We ran HSE06-D3(BJ)//r²SCAN+rVV10 with a CCSD(T) cluster correction on the etch step (*N)2(*NH)SiBr + H2O(g) → (*N)2SiBr(OH)···*NH2 (H2O adding across the Si-N back bond (to *NH)) on β-Si3N4(0001) with 6.0 NH2 and 6.0 NH per nm² (1.50 nm² cell) (remark: r2SCAN+rVV10 missed its lab check on barriers; a lower path may exist) and found that its forward barrier from the adsorbed state is 2.28 eV and its TS energy relative to isolated reactants is 1.82 eV.